DFT results

Q: What does HSE06 ΔSCF on r2SCAN+rVV10 geometries give for a surface Hf atom (bonded to 6 O, and to Cl of the adsorbate; 1.9 Å below the adsorbate-free surface's top heavy atom; one of 2 alike) beside the adsorbed product of the step O-H* + Si2Cl6 → O-Si(SiCl3)Cl2* + HCl (SiCl3 = trichlorosilyl) on surface-hydroxylated m-HfO2(-111) (2.3 OH_t and 2.3 OH_br per nm²) (coverage 0.76 per nm²) (remark: its lab check passed, but had no case like this; its calibration, in a metal, may not carry over; the product may have lower forms; less sure, as electrons probably drifted into a level that the hole pulls down; less sure for a transition metal in a compound)?
A: The core-level Hf 4f7/2 binding energy (from the vacuum level of the adsorbate-free surface, calibrated to one measured line) is 21.50 eV.